Computed values

At the EV93 level, a (100)-oriented surface of CaHf2Ir2 [I4/mmm] (8.8-Å-thick slab) shows a work function of 3.0 eV. At the HSE06 level, a (100)-oriented surface of SrPdSb [I41md] (6.7-Å-thick slab) shows a work function of 3.5 eV.